Bi2Ir (Fm-3m) was studied in DFT-PBEsol, where its bulk modulus equals 113 GPa. Ta3W5 (Im-3m) was studied in HSE12, where its bulk modulus equals 287 GPa. Ag2 S1 Si1 Te3 Zn1 (Cm, monoclinic) was studied in DFT-PBEsol, where its bulk modulus equals 53 GPa. Within hybrid DFT (HSE06), Ba1 Si2 Sr1 Zn2 (P-3m1, trigonal) is found to have a bulk modulus of 49 GPa. Hg3 Mg5 S5 Se3 (P3m1, trigonal) was studied in DFT-PBEsol, where its bulk modulus equals 54 GPa. Ir5 Sr1 (P6/mmm, hexagonal) was studied in DFT-PBEsol, where its bulk modulus equals 224 GPa. Within DFT (r2SCAN), Al2SbBi (P-4m2) is found to have a bulk modulus of 50 GPa. I1 In3 S1 Te1 (P3m1, trigonal) was studied in SevenNet-l3i5 (machine-learned potential), where its bulk modulus equals 23 GPa. Within PET-MAD-S 1.6 (machine-learned potential), Br6 Pb1 Rb1 Sb1 (P312, trigonal) is found to have a bulk modulus of 11 GPa. Al3 B1 P3 Sb1 (Pmm2, orthorhombic) was studied in SG4, where its bulk modulus equals 87 GPa. Within PET-OMat-S (machine-learned potential), C1 Fe2 Ga2 Y1 (P4/mmm, tetragonal) is found to have a bulk modulus of 150 GPa. Within PET-OMAD-S (machine-learned potential), As3 B4 P1 (Cm, monoclinic) is found to have a bulk modulus of 137 GPa. Na1 Se1 Te1 Y1 (R3m, rhombohedral) was studied in PET-MAD-S 1.6 (machine-learned potential), where its bulk modulus equals 34 GPa. Within vdW-DF3-opt1, Ga1 Pt1 V1 (F-43m, cubic) is found to have a bulk modulus of 172 GPa. O4 P1 Sc1 (Cmmm, orthorhombic) was studied in DFT-PBEsol, where its bulk modulus equals 227 GPa. Within PET-OMat-S (machine-learned potential), NbV2Al3 (C2/m) is found to have a bulk modulus of 143 GPa.